* Cd6SSeTe4 (space group P3m1): MACE-MPA-0 (machine-learned potential) enthalpy of formation -0.5 eV/atom
* Zr6GaP2 (space group P-62m): r2SCAN+SOC enthalpy of formation -1.0 eV/atom
* C2H6Cl5SeTa (space group Cmc21): r2SCAN+D3(BJ) enthalpy of formation -0.8 eV/atom
* Rb2CdSi (space group Cmcm): DFT-HSE06 enthalpy of formation 0.0 eV/atom
* Y2Pt3PdGa2 (space group P3m1): rev-vdW-DF2 (remark: doubtful: it includes the strain energy of another functional's geometry) enthalpy of formation -1.0 eV/atom
* Co7Sn3 (space group C2/m): DFT-HSE06 (remark: doubtful: it includes the strain energy of another functional's geometry) enthalpy of formation 0.1 eV/atom
* Cr5W4 (space group P-3m1): MS-PBEl (remark: doubtful: it includes the strain energy of another functional's geometry) enthalpy of formation 0.1 eV/atom
* VRh (space group Pmma): DFT-PBEsol enthalpy of formation -0.4 eV/atom
* Sn8S3Se4Te (space group P4/mmm): PET-OMat-S (machine-learned potential) enthalpy of formation -0.4 eV/atom
* NpSbTe (space group P4/nmm): DFT (LDA) enthalpy of formation -0.4 eV/atom
* MgInVCl6 (space group P312): DFT-PBEsol enthalpy of formation -1.4 eV/atom
* BaSnCuSe3 (space group P21/m): OFR2 (remark: doubtful: it includes the strain energy of another functional's geometry) enthalpy of formation -0.9 eV/atom
* Ni5Cu3 (space group Cmmm): DFT-PBEsol enthalpy of formation 0.0 eV/atom
* Cu2In5 (space group C2/m): SevenNet-0 (machine-learned potential) (remark: doubtful: it relaxed to a cell whose proportions differ from the given one's by over 8%) enthalpy of formation 0.1 eV/atom
* AuCuIn2Bi4 (space group P3m1): DFT-PBEsol enthalpy of formation 0.0 eV/atom
* Ti2NbCoSi4 (space group Pmmm): MACE-MPA-0 (machine-learned potential) (remark: doubtful: it relaxed to a cell whose proportions differ from the given one's by over 8%) enthalpy of formation -0.4 eV/atom
* Lu4AsSb2Bi (space group P2/m): DFT-PBEsol enthalpy of formation -1.0 eV/atom
* Zr2WRu3Si3 (space group Amm2): DFT-r2SCAN enthalpy of formation -0.7 eV/atom
* In5GaAs4Sb2 (space group P3m1): DFT (LDA) (remark: doubtful: it includes the strain energy of another functional's geometry) enthalpy of formation -0.1 eV/atom
* CrAu5 (space group C2/m): LAK (remark: doubtful: it includes the strain energy of another functional's geometry) enthalpy of formation 0.0 eV/atom
* Al4NP2As (space group Pmm2): PET-MAD-S 1.6 (machine-learned potential) enthalpy of formation -0.7 eV/atom
* UPt4Au (space group F-43m): PET-OMat-S (machine-learned potential) enthalpy of formation -0.6 eV/atom
* Pb3SnCd2Se6 (space group P-3m1): DFT-PBEsol enthalpy of formation -0.5 eV/atom
* Cd4ZnSe3STe (space group C2), C2 site ordering, fraction of unlike pairs = 50%: optPBE-vdW (remark: doubtful: it includes the strain energy of another functional's geometry) enthalpy of formation -0.6 eV/atom
* Pd3Ni2AgIn2 (space group R3m): RPA@r2SCAN enthalpy of formation -0.2 eV/atom
* CaHfSiGeO7 (space group P1): DFT-PBEsol enthalpy of formation -2.9 eV/atom
* WTi2Al3 (space group Amm2): DFT-r2SCAN enthalpy of formation -0.3 eV/atom
* ZrRhAs (space group P4/nmm): DFT (LDA) (remark: doubtful: it includes the strain energy of another functional's geometry) enthalpy of formation -0.5 eV/atom
* NbZrSe2Te2 (space group Cm): HSE06+D3(BJ) (remark: doubtful: it includes the strain energy of another functional's geometry) enthalpy of formation -0.9 eV/atom
* WCu3 (space group Immm): DFT-r2SCAN enthalpy of formation 0.5 eV/atom
* V3Fe2Pt (space group P3m1): OFR2 (remark: doubtful: it includes the strain energy of another functional's geometry) enthalpy of formation 0.0 eV/atom
* Ta4RhSi (space group I422): DFT-HSE06 enthalpy of formation -0.6 eV/atom